Sn(NMe2)4 adsorbed on a free monolayer of MoS2, with one top S in 16 missing, molecular adsorption, coverage 0.72 nm⁻²; HSE06-D3//r²SCAN+rVV10 (remark: not checked against measurements); adsorption energy (negative if bound) -1.12 eV
SiMe3(NMe2) adsorbed on fluorinated β-Ga2O3(010), with 2.9 terminal F and 8.7 bridging F per nm², molecular adsorption, coverage 0.73 nm⁻²; rev-vdW-DF2//r²SCAN+rVV10 (remark: not checked against measurements; the surface is metastable, as it has a lower form); adsorption energy (negative if bound) -1.57 eV
AlMe3 adsorbed on β-Si3N4(0001) with 6.0 NH2 and 6.0 NH per nm², molecular adsorption, coverage 0.67 nm⁻²; RPBE-D3//r²SCAN+rVV10 (remark: not checked against measurements; counts from the monomer, though the vapour can be largely dimers); adsorption energy (negative if bound) -1.37 eV
SiCl2 adsorbed on α-cristobalite SiO2(101) with 4.9 × 10¹⁴ single silanols per cm², molecular adsorption, coverage 0.61 nm⁻²; HSE06-D3//r²SCAN+rVV10 (remark: the same calculation in r2SCAN+rVV10 missed its lab check; at best metastable, as a reacted form is lower in r2SCAN+rVV10); adsorption energy (negative if bound) -0.93 eV
AlMe2Cl adsorbed on hydroxylated α-Al2O3(0001), with 5.1 terminal OH and 5.1 bridging OH per nm², molecular adsorption, coverage 0.73 nm⁻²; rev-vdW-DF2//r²SCAN+rVV10 (remark: not checked against measurements; counts from the monomer, though the vapour can be largely dimers); adsorption energy (negative if bound) -1.64 eV
ClF3 adsorbed on the hydroxylated (10-10) surface of wurtzite ZnO carrying 3.0 terminal OH, 3.0 bridging OH and 3.0 H2O per nm², molecular adsorption, coverage 0.75 nm⁻²; ωB97M-V//r²SCAN+rVV10 (remark: not checked against measurements; partly dissociated, with a bond stretched by over 18%; at best metastable, as a reacted form is lower in r2SCAN+rVV10; a bond of the surface opens); adsorption energy (negative if bound) -0.77 eV
H2 on Rh(111); RPBE//rev-vdW-DF2 (remark: the same calculation in rev-vdW-DF2 missed its lab check); adsorption energy E_ads (negative = bound) -0.22 eV
hexafluorobutadiene adsorbed on bare Co(0001), coverage 1.19 per nm², intact; rev-vdW-DF2 (remark: the same calculation in r2SCAN+rVV10 missed its lab check); adsorption energy (negative if bound) -1.49 eV
Ir(EtCp)(chd) adsorbed on Ir(111), chd: 1,3-cyclohexadiene; r²SCAN+rVV10//rev-vdW-DF2 (remark: the same calculation in rev-vdW-DF2 missed its lab check); adsorption energy E_ads (negative = bound) -1.71 eV; formation energy referenced to solid Ir and gas-phase CH4 and H2 14.18 eV
CO adsorbed on Mo(110) precovered with 5.3 C per nm², 1.12 nm² cell; optB88-vdW//rev-vdW-DF2 (remark: the same calculation in rev-vdW-DF2 missed its lab check on clean surfaces; the surface itself rearranges; the layer has a lower arrangement that the search missed); adsorption energy E_ads (negative = bound) -2.21 eV; adsorption energy penalty vs. the clean surface (positive = weaker binding) -0.31 eV
BF3 on a Si(100)-(2×1) slab whose dimers each hold one OH and one H, with all OH on the same side of the row, molecular adsorption, coverage 0.85 nm⁻²; r²SCAN+rVV10 (remark: not checked against measurements); adsorption energy (negative if bound) -0.95 eV
Rh(acac)(CO)2 adsorbed on Si-terminated MnP-type RhSi(011) (axes b < a < c), acac: acetylacetonate; optB88-vdW//rev-vdW-DF2 (remark: the same calculation in rev-vdW-DF2 missed its lab check); adsorption energy E_ads (negative = bound) -2.93 eV; formation energy relative to Rh(s), CH4(g), H2O(g) and H2(g) 6.42 eV
SiH4 adsorbed on fluorinated rutile SnO2(110), with 4.7 terminal F and 4.7 bridging F per nm², coverage 0.78 per nm², intact; ωB97M-V//r²SCAN+rVV10 (remark: not checked against measurements; depends on the slab's thickness; at best metastable, as a reacted form is lower in r2SCAN+rVV10); adsorption energy (negative if bound) -0.23 eV
MoOCl4 adsorbed on the Si-terminated Mo5Si3(110) surface; optB88-vdW//rev-vdW-DF2 (remark: the same calculation in rev-vdW-DF2 missed its lab check); adsorption energy E_ads (negative = bound) -3.39 eV; formation energy relative to Mo(s), HCl(g), H2O(g) and H2(g) -4.54 eV
HF on Si-terminated C54-TiSi2(111); optB88-vdW//rev-vdW-DF2 (remark: the same calculation in rev-vdW-DF2 missed its lab check); adsorption energy E_ads (negative = bound) -0.22 eV
CO adsorbed on the Al-terminated Al3Ti(110) surface; r²SCAN+rVV10//rev-vdW-DF2 (remark: the same calculation in rev-vdW-DF2 missed its lab check); adsorption energy E_ads (negative = bound) -1.29 eV; formation energy referenced to gas-phase CH4, H2O and H2 1.78 eV
CO on fluorinated m-HfO2(001) (7.6 bridging F/nm²), molecular adsorption, coverage 0.95 nm⁻²; HSE06-D3//r²SCAN+rVV10 (remark: not checked against measurements; one of several forms of this termination; the surface is metastable, as it has a lower form); adsorption energy (negative if bound) -0.58 eV
GaMe3 adsorbed on bare AlN(10-10), coverage 1.08 per nm², intact; ωB97M-V//r²SCAN+rVV10 (remark: not checked against measurements; partly dissociated, with a bond stretched by over 18%; at best metastable, as a reacted form is lower in r2SCAN+rVV10); adsorption energy (negative if bound) -2.12 eV
SiH2(NMe2)2 adsorbed on bare Ru(0001), molecular adsorption, coverage 0.99 nm⁻²; rev-vdW-DF2 (remark: the same calculation in r2SCAN+rVV10 missed its lab check; at best metastable, as a reacted form is lower in r2SCAN+rVV10); adsorption energy (negative if bound) -0.99 eV
HfCp(NMe2)3 adsorbed on 4H-SiC(0001), with one OH on each top Si atom, molecular adsorption, coverage 1.02 nm⁻²; ωB97M-V//r²SCAN+rVV10 (remark: not checked against measurements; an idealized termination); adsorption energy (negative if bound) -0.93 eV
HCl on GaAs(100)-(2×2) whose top layer is As dimers, each capped by one H, molecular adsorption, coverage 0.78 nm⁻²; RPBE-D3//r²SCAN+rVV10 (remark: not checked against measurements); adsorption energy (negative if bound) -0.30 eV
ZrCl4 adsorbed on a free monolayer of h-BN, coverage 0.74 per nm², intact; ωB97M-V//r²SCAN+rVV10 (remark: not checked against measurements); adsorption energy (negative if bound) -0.49 eV
Fe(acac)3 precursor on bare Cu(111), molecular adsorption, coverage 0.67 nm⁻²; rev-vdW-DF2 (remark: the same calculation in r2SCAN+rVV10 missed its lab check; partly dissociated, with a bond stretched by over 18%); adsorption energy (negative if bound) -1.65 eV
C2H5OH adsorbed on bare Al(111), molecular adsorption, coverage 0.91 nm⁻²; rev-vdW-DF2 (remark: the same calculation in r2SCAN+rVV10 missed its lab check); adsorption energy (negative if bound) -0.58 eV